Simulation summary

Q: What does optB88-vdW give for the (001) face of RbLiBr2 (space group Immm) (7.7 Å thick layer)?
A: The theoretical band gap Eg is 3.58 eV.

Task: estimate the PBEsol+DMFT result for RhNiCu2 (space group C2/m).
Answer: theoretical band gap Eg 0.00 eV

Q: What does HISS give for a (010)-oriented film of Bi2InSbTe6 (film thickness ~10 Å, plane indexed on the ordered lattice, V replacing the outermost Sb atoms)?
A: The theoretical band gap Eg is 0.00 eV.

Q: What does HISS give for the (100) face of alpha-TiAu (6.6 Å thick layer)?
A: The theoretical band gap Eg is 0.00 eV.

Task: estimate the DFT-HSE06 result for AgAu3Hg4SeS3 (space group P1).
Answer: theoretical band gap Eg 1.11 eV

Task: estimate the evGW0@r²SCAN result for a sheet of Al2Si2P3Br3 (space group P31m) (1 layer).
Answer: theoretical band gap Eg 4.46 eV

Task: estimate the HSE06+D3 result for a sheet of NbS2Br2 (space group C2/m) (3 layers).
Answer: theoretical band gap Eg 2.53 eV

Task: estimate the vdW-DF3-opt2 result for Sc3RhCu2 (space group P-3m1).
Answer: theoretical band gap Eg 0.00 eV